Computed values

Task: estimate the r²SCAN result for Ti₃Fe₂In (space group P4/mmm).
Answer: magnetisation 0.11 T and spin polarisation at Fermi level 4 %

Task: estimate the r²SCAN result for CuZn₂MnSe₄ (space group I-42m).
Answer: magnetisation 0.26 T and spin polarisation at Fermi level 100 %

Task: estimate the r²SCAN result for Rb₃Sr₃IrO₈ (space group R-3m).
Answer: magnetisation 0.080 T and spin polarisation at Fermi level 100 %

Q: What does r²SCAN give for La₂Co₃ (space group Fdd2)?
A: The magnetisation is 0.35 T and the spin polarisation at Fermi level is 40 %.

Q: What does r²SCAN give for NiPd₂Au (space group R-3m)?
A: The magnetisation is 0.30 T and the spin polarisation at Fermi level is -47 %.

Q: What does r²SCAN give for RuPtIn2 (space group P4/mmm)?
A: The magnetisation is 0.036 T and the spin polarisation at Fermi level is 8 %.

Q: What does r2SCAN+U give for Cs₂WF₆ (space group P-3m1)?
A: The magnetisation is 0.14 T.

Q: What does r2SCAN+U give for YbV₄O₈ (space group P2₁/c)?
A: The magnetisation is 0.50 T and the spin polarisation at Fermi level is 100 %.

Q: What does r2SCAN+U give for Rb₂Mg₃NpF₁₂ (space group R-3m)?
A: The magnetisation is 0.13 T.

Q: What does r²SCAN give for Ca₆AgIn₂ (space group P-3m1)?
A: The magnetisation is 0.039 T and the spin polarisation at Fermi level is -6 %.

Q: What does r2SCAN+rVV10 give for Eu2AsBr (space group R-3m)?
A: The magnetisation is 1.38 T and the spin polarisation at Fermi level is 99 %.

Task: estimate the r²SCAN result for Rb2MgNp3O12 (space group R-3m).
Answer: magnetisation 0.037 T

Q: What does r²SCAN give for Cu2Cr3AsS8 (space group R-3m)?
A: The magnetisation is 0.38 T and the spin polarisation at Fermi level is 43 %.

Task: estimate the r²SCAN result for MnRuGe (space group P-62m).
Answer: magnetisation 1.13 T and spin polarisation at Fermi level 48 %

Task: estimate the r²SCAN result for Ni₂₁Ga₂B₆ (space group Fm-3m).
Answer: magnetisation 0.081 T and spin polarisation at Fermi level -33 %

Q: What does r²SCAN give for Hf₂Rh₃Sn₂ (space group R3m)?
A: The magnetisation is 0.090 T and the spin polarisation at Fermi level is 92 %.

Q: What does r2SCAN+rVV10 give for CsYCuBr₆ (space group P1)?
A: The magnetisation is 0.039 T.

Task: estimate the r2SCAN+rVV10 result for YRhBi₂ (space group P4/nmm).
Answer: magnetisation 0.048 T and spin polarisation at Fermi level 3 %

Task: estimate the r²SCAN result for Fe₅Co₂ (space group C2/m).
Answer: magnetisation 2.48 T and spin polarisation at Fermi level -34 %

Q: What does r²SCAN give for Ni₂PdCu (space group P4/mmm)?
A: The magnetisation is 0.39 T and the spin polarisation at Fermi level is -60 %.

Task: estimate the r2SCAN+U result for wesselsite (SrCuSi₄O₁₀).
Answer: magnetisation 0.055 T

Q: What does r²SCAN give for VNi₄Rh₂ (space group P1)?
A: The magnetisation is 0.26 T and the spin polarisation at Fermi level is -42 %.

Q: What does r²SCAN give for Ag3CrTi3S8 (space group R-3m)?
A: The magnetisation is 0.042 T and the spin polarisation at Fermi level is -100 %.

Task: estimate the r2SCAN+rVV10 result for Rb₄Np₃S₁₀ (space group I4/mmm).
Answer: magnetisation 0.12 T and spin polarisation at Fermi level 100 %